DFT results

| Formula | Space group | Case | Theory | Remark | Result |
|---|---|---|---|---|---|
| Hg₃Sr | #194 | substitutional Ba on the Sr site, 25% Ba | optB88-vdW | - | electronic DOS in a window of about ±0.4 eV centered on the Fermi energy 0.513 states/eV per atom |
| NaBS₂ (sodium metathioborate) | #167 | substitutional Se on the S site (2-fold site), 1 in 24 | HSE | - | theoretical largest E_g near the Fermi energy 3.553 eV; theoretical energy separation between the highest filled and lowest empty states 3.553 eV |
| CeLi₃Sb₂ | #164 | substitutional Hg on the Li site (7-fold site), 1 in 27 | r2SCAN+SOC | doubtful: the moment doesn't fit the electron count, so bands are partly filled on this k-mesh | theoretical energy separation between the highest filled and lowest empty states 0.000 eV |
| Al₇Ag₃(1 1 0) | #12 | 11.5 Å film | HSE | - | theoretical bandgap energy 0.0 eV |
| SnKH(1 0 0) | #40 | 11.7 Å film | DFT-LDA | - | VBM depth below vacuum 3.0 eV |
| CrB-type GaSc(1 0 0) | - | 11.9 Å film | HSE | doubtful: it includes the strain energy of another functional's geometry | E_surf 1.7 J m⁻² |
| Zn3V2O8 | Cmce | Co substituting for Zn (site 1 of 2), 1 in 6 | mTASK | - | total magnetic moment per cell 3 μ_B; max. atomic spin moment m_s 2.793 μ_B |
| CaTlI3 | P21/m | sheet, 3 layers | HISS+SOC | - | electron affinity χ 2.7 eV |
| Ba2Mg4Sn3Ge | C222 | Cd substituting for Mg (site 3 of 3), 1 in 12 | vdW-DF2 | - | electronic DOS in a window of about ±0.4 eV centered on the Fermi energy 0.296 states/eV per atom |
| ZnHg₂Te₃ | #156 | - | HSE | - | theoretical largest E_g near the Fermi energy 0.455 eV; theoretical energy separation between the highest filled and lowest empty states 0.455 eV |
| Cr2AgS4 | I41/amd | neutral Ag interstitial, 28-atom cell | r²SCAN | - | electronic DOS in a window of about ±0.4 eV centered on the Fermi energy 0.366 states/eV per atom; near-E_F spin polarization 60.98 %; total magnetic moment per cell 21.23 μ_B; max. atomic spin moment m_s 2.875 μ_B |
| AgCa₅(1 1 0) | #123 | 10.6 Å film | GGA-PBEsol | - | E_surf 0.6 J m⁻² |
| Fe4Ni | - | (10-11) film, about 8 Å thick ({733} on the underlying cubic axes), with Cu for the outermost Fe | r²SCAN | - | theoretical bandgap energy 0.0 eV |
| Ag2Cu3NiSn2 | Pm | neutral Ag vacancy (next to 2 Ag, 4 Cu, 2 Ni and 4 Sn), 32-atom cell | GGA-PBEsol | - | electronic DOS in a window of about ±0.4 eV centered on the Fermi energy 0.390 states/eV per atom |
| AlTa₂HfC₂ | #194 | substitutional N on the C site, 1 in 16 | GGA-PBEsol | - | electronic DOS in a window of about ±0.4 eV centered on the Fermi energy 0.279 states/eV per atom |
| CrYLaN₄(1 1 0) | #11 | 7.6 Å film | OFR2 | - | theoretical bandgap energy 1.5 eV |